MnAs2S4 in C2/m | r2SCAN+rVV10 | ΔHf -0.41 eV/atom